Formula	Case	Functional	Workfunction [eV]
AuAg3	(0001)-cut slab, around 7 angstroms thick, outermost silver swapped out for indium	PBE	3.98